Simulation summary

r²SCAN run on Y5Si3 in I4/mcm finished: electron occupation of the 4d subshell per yttrium atom = 2.1, Y 4d-band center vs. E_F (occupied states) = -1.86 eV, electron occupation of the 3p subshell per silicon atom = 3.1, Si 3p-band center vs. E_F (occupied states) = -2.42 eV
r²SCAN+rVV10 run on C₁₅H₁₃F₂NO₄ in P1̄ finished: electron occupation of the 2p subshell per nitrogen atom = 3.6, centre of gravity of the occupied N 2p states with respect to the top of the valence band = -3.63 eV, electron occupation of the 2p subshell per fluorine atom = 5.2, centre of gravity of the occupied F 2p states with respect to the top of the valence band = -5.52 eV
r²SCAN+U run on Ni2CoTeO6 in R3 finished: electron occupation of the 5p subshell per tellurium atom = 1.2, centre of gravity of the occupied Te 5p states with respect to the top of the valence band = -6.18 eV, electron occupation of the 2p subshell per oxygen atom = 5.1, centre of gravity of the occupied O 2p states with respect to the top of the valence band = -3.39 eV
r²SCAN run on Ca₂AgAu₄Zn₃ in P4̄m2 finished: electron occupation of the 4d subshell per silver atom = 9.9, Ag 4d-band center vs. E_F (occupied states) = -4.77 eV, electron occupation of the 5d subshell per gold atom = 9.8, Au 5d-band center vs. E_F (occupied states) = -4.81 eV, electron occupation of the 3d subshell per zinc atom = 10, Zn 3d-band center vs. E_F (occupied states) = -7.54 eV
r²SCAN run on BaIrSi2 in C2221 finished: electron occupation of the 5p subshell per barium atom = 5.9, Ba 5p-band center vs. E_F (occupied states) = -13.73 eV, electron occupation of the 5d subshell per iridium atom = 8.2, Ir 5d-band center vs. E_F (occupied states) = -3.33 eV, electron occupation of the 3p subshell per silicon atom = 3.0, Si 3p-band center vs. E_F (occupied states) = -3.64 eV
r²SCAN+U run on K₂Mn₃(SO₄)₃(OH)₂·2H₂O in Cmc2₁ finished: electron occupation of the 3p subshell per potassium atom = 6.0, centre of gravity of the occupied K 3p states with respect to the top of the valence band = -12.68 eV, electron occupation of the 3d subshell per manganese atom = 5.2, centre of gravity of the occupied Mn 3d states with respect to the top of the valence band = -2.12 eV, electron occupation of the 1s subshell per hydrogen atom = 0.3, centre of gravity of the occupied H 1s states with respect to the top of the valence band = -7.91 eV
r²SCAN+rVV10 run on In₂TeCl in Pmmn finished: electron occupation of the 5s subshell per indium atom = 1.7, In 5s-band center vs. E_F (occupied states) = -3.97 eV, electron occupation of the 5p subshell per indium atom = 1.2, electron occupation of the 5s subshell per tellurium atom = 1.7, Te 5s-band center vs. E_F (occupied states) = -11.51 eV, electron occupation of the 5p subshell per tellurium atom = 4.3
r²SCAN run on MgPd₇Si₂ in I4/mmm finished: electron occupation of the 4d subshell per palladium atom = 9.4, Pd 4d-band center vs. E_F (occupied states) = -3.27 eV, electron occupation of the 3p subshell per silicon atom = 2.7, Si 3p-band center vs. E_F (occupied states) = -4.54 eV
r²SCAN+rVV10 run on BiIn₂GaS₆ in P2₁/m finished: electron occupation of the 6s subshell per bismuth atom = 1.9, centre of gravity of the occupied Bi 6s states with respect to the top of the valence band = -9.70 eV, electron occupation of the 6p subshell per bismuth atom = 2.2, electron occupation of the 5s subshell per indium atom = 0.9, centre of gravity of the occupied In 5s states with respect to the top of the valence band = -5.81 eV, electron occupation of the 5p subshell per indium atom = 1.6
r²SCAN+U run on CuP₂TeO₈ in P2₁/m finished: electron occupation of the 5p subshell per tellurium atom = 1.8, centre of gravity of the occupied Te 5p states with respect to the top of the valence band = -5.49 eV, electron occupation of the 2p subshell per oxygen atom = 5.0, centre of gravity of the occupied O 2p states with respect to the top of the valence band = -3.11 eV
r²SCAN run on Mg₁₇Zn₁₁Al in Cm finished: electron occupation of the 3d subshell per zinc atom = 10, Zn 3d-band center vs. E_F (occupied states) = -7.67 eV, electron occupation of the 3p subshell per aluminum atom = 3.7, Al 3p-band center vs. E_F (occupied states) = -3.06 eV
r²SCAN+rVV10 run on C₁₈H₁₆O₃ in P1̄ finished: electron occupation of the 2p subshell per carbon atom = 2.8, centre of gravity of the occupied C 2p states with respect to the top of the valence band = -4.41 eV, electron occupation of the 1s subshell per hydrogen atom = 0.7, centre of gravity of the occupied H 1s states with respect to the top of the valence band = -5.21 eV, electron occupation of the 2p subshell per oxygen atom = 4.6, centre of gravity of the occupied O 2p states with respect to the top of the valence band = -3.86 eV
r²SCAN run on Pd₄CuAg₄ in I4/mmm finished: electron occupation of the 4d subshell per palladium atom = 9.5, Pd 4d-band center vs. E_F (occupied states) = -2.05 eV, electron occupation of the 3d subshell per copper atom = 9.8, Cu 3d-band center vs. E_F (occupied states) = -2.06 eV, electron occupation of the 4d subshell per silver atom = 9.8, Ag 4d-band center vs. E_F (occupied states) = -4.44 eV
r²SCAN+rVV10 run on Ni(NH₃)₄(SCN)₂ in C2/m finished: electron occupation of the 1s subshell per hydrogen atom = 0.5, centre of gravity of the occupied H 1s states with respect to the top of the valence band = -7.43 eV, electron occupation of the 3p subshell per sulfur atom = 4.4, centre of gravity of the occupied S 3p states with respect to the top of the valence band = -2.53 eV
r²SCAN run on Ag3OsCl2F6 in C2/m finished: electron occupation of the 4d subshell per silver atom = 9.9, centre of gravity of the occupied Ag 4d states with respect to the top of the valence band = -1.79 eV, electron occupation of the 5d subshell per osmium atom = 5.0, centre of gravity of the occupied Os 5d states with respect to the top of the valence band = -5.22 eV, electron occupation of the 3p subshell per chlorine atom = 5.5, centre of gravity of the occupied Cl 3p states with respect to the top of the valence band = -2.93 eV
r²SCAN run on Zr₂Ni₃In₅ in Cmc2₁ finished: electron occupation of the 5p subshell per indium atom = 2.3, In 5p-band center vs. E_F (occupied states) = -3.27 eV
r²SCAN+rVV10 run on monoclinic zinc(II) chloride finished: electron occupation of the 3d subshell per zinc atom = 10, centre of gravity of the occupied Zn 3d states with respect to the top of the valence band = -4.98 eV, electron occupation of the 3p subshell per chlorine atom = 5.6, centre of gravity of the occupied Cl 3p states with respect to the top of the valence band = -1.62 eV
r²SCAN+rVV10 run on GaAtBr in P1 finished: electron occupation of the 4s subshell per gallium atom = 1.1, centre of gravity of the occupied Ga 4s states with respect to the top of the valence band = -6.09 eV, electron occupation of the 4p subshell per gallium atom = 1.7, electron occupation of the 6p subshell per astatine atom = 5.1, centre of gravity of the occupied At 6p states with respect to the top of the valence band = -1.50 eV, electron occupation of the 4p subshell per bromine atom = 5.3
r²SCAN run on Sr₆Ag₃Ge₅ in Cm finished: electron occupation of the 4d subshell per silver atom = 9.9, Ag 4d-band center vs. E_F (occupied states) = -4.88 eV, electron occupation of the 4s subshell per germanium atom = 1.6, Ge 4s-band center vs. E_F (occupied states) = -8.09 eV, electron occupation of the 4p subshell per germanium atom = 3.7, Ge 4p-band center vs. E_F (occupied states) = -1.86 eV
r²SCAN run on MgRh₆Zn in C2/m finished: electron occupation of the 4d subshell per rhodium atom = 8.4, Rh 4d-band center vs. E_F (occupied states) = -2.67 eV, electron occupation of the 3d subshell per zinc atom = 10, Zn 3d-band center vs. E_F (occupied states) = -7.10 eV
r²SCAN run on Ag₃B₆O₁₀I in Pnma finished: electron occupation of the 5p subshell per iodine atom = 5.2, centre of gravity of the occupied I 5p states with respect to the top of the valence band = -1.88 eV
r²SCAN+rVV10 run on Cs₂LiMnS₄ in Fddd finished: electron occupation of the 5p subshell per cesium atom = 6.0, centre of gravity of the occupied Cs 5p states with respect to the top of the valence band = -7.79 eV, electron occupation of the 3d subshell per manganese atom = 5.6, centre of gravity of the occupied Mn 3d states with respect to the top of the valence band = -2.95 eV, electron occupation of the 3p subshell per sulfur atom = 4.8, centre of gravity of the occupied S 3p states with respect to the top of the valence band = -1.90 eV
r²SCAN+rVV10 run on SnBiSb in P3m1 finished: electron occupation of the 6p subshell per bismuth atom = 3.1, Bi 6p-band center vs. E_F (occupied states) = -2.91 eV, electron occupation of the 5s subshell per antimony atom = 1.7, Sb 5s-band center vs. E_F (occupied states) = -9.19 eV, electron occupation of the 5p subshell per antimony atom = 3.2, Sb 5p-band center vs. E_F (occupied states) = -3.03 eV
r²SCAN run on Y₆ZnS₄ in Cmcm finished: electron occupation of the 4d subshell per yttrium atom = 2.2, Y 4d-band center vs. E_F (occupied states) = -2.86 eV, electron occupation of the 3d subshell per zinc atom = 9.9, Zn 3d-band center vs. E_F (occupied states) = -7.07 eV, electron occupation of the 3p subshell per sulfur atom = 4.6, S 3p-band center vs. E_F (occupied states) = -5.40 eV